First-principles data

## Ag₅Sn (space group #155), Pb_Sn center, dopant: Pb, 25%
r2SCAN+SOC results
N(E) within ~0.4 eV of EF: 0.279 states/eV per atom

## WReSeS3, sheet
r2SCAN results
remark: doubtful: the cell and its end members may not have kept one structure
mixing enthalpy ΔH_mix with respect to WReS₄ and WReSe₄ in the same 2D structure: -8.657 meV atom⁻¹

## CoIr₄Ru₄ (space group #139)
SG4 results
N(E) within ~0.4 eV of EF: 1.000 states/eV per atom

## STO(0 1 0) (space group #11), 3.8 Å slab
WC results
theoretical smallest valence-to-conduction band gap at the same k-point: 3.808 eV
lab value: bulk SrTiO3 (cubic perovskite, Pm-3m): smallest direct gap = 3.75 eV (Γ-Γ)

## Au₄PtSc₅(1 1 0) (space group #123), 9.4 Å slab
PBEsol results
surface energy: 1.27 J m-2

## Ni₂P₃Zr₂ (space group #2), Al_Ni center (site 1 of 2), 1 of 8 replaced
r2SCAN results
energy of substitution: 0.84 eV

## wolframite-type magnesium molybdate(1 1 0), 3.6 Å slab
HSE06 results
EA: 2.78 eV

## Nb₈TaTi₂, (001)-oriented film, thickness t ≈ 12 Å (ordered-cell indices), Zr substitution at the outermost Nb sites
PBEsol results
work function φ: 3.34 eV